Computed values

Q: What does MACE-MPA-0 (machine-learned potential) give for Mn2Co4Al3In3 (I4/mmm) (remark: without LO-TO splitting)?
A: The ω_max(Γ) is 280 cm^-1.

Task: estimate the r2SCAN result for In2 P4 Si1 Zn1 (I-42m, No. 121) (remark: without LO-TO splitting).
Answer: ω_max(Γ) 448 cm^-1

Task: estimate the WC result for Ge2 Hg1 Ni1 Y1 (I-4m2, No. 119) (remark: without LO-TO splitting).
Answer: ω_max(Γ) 295 cm^-1

Task: estimate the r2SCAN result for Al1 As1 Ga1 In2 Sb3 (P1, No. 1) ((001) in-plane biaxial strain of +2%) (remark: without LO-TO splitting).
Answer: ω_max(Γ) 317 cm^-1

Q: What does HSE12s give for Cr2 Sb2 Sr1 (P-3m1, No. 164) (remark: without LO-TO splitting)?
A: The ω_max(Γ) is 193 cm^-1.

Task: estimate the r²SCAN+D3(BJ) result for Nb1 S2 Se2 Sn1 (P-3m1, No. 164) ((0001) in-plane biaxial strain of +2.4%) (remark: without LO-TO splitting).
Answer: ω_max(Γ) 349 cm^-1

Q: What does r2SCAN give for In7 P4 Sb3 (R3m, No. 160) (remark: without LO-TO splitting)?
A: The ω_max(Γ) is 315 cm^-1.

Q: What does PET-OMat-S (machine-learned potential) give for Cu1 Pt2 W1 (Pmmm, No. 47) (remark: without LO-TO splitting)?
A: The ω_max(Γ) is 192 cm^-1.

Task: estimate the MACE-MPA-0 (machine-learned potential) result for Al5 W1 (R32, No. 155) (remark: without LO-TO splitting).
Answer: ω_max(Γ) 336 cm^-1

Task: estimate the PBEsol result for CuF3 (P6322) (-2% biaxial strain in the (10-10) plane) (remark: without LO-TO splitting).
Answer: ω_max(Γ) 533 cm^-1

Q: What does GFN1-xTB (tight binding) give for β-silver cadmium iodide (I-42m, No. 121) (+2.4% equibiaxial strain in (100), other strain components zero) (remark: without LO-TO splitting)?
A: The ω_max(Γ) is 151 cm^-1.

Task: estimate the MACE-MPA-0+D3(BJ) (machine-learned potential) result for Lu2SSeH2 (P-3m1) (remark: without LO-TO splitting).
Answer: ω_max(Γ) 1232 cm^-1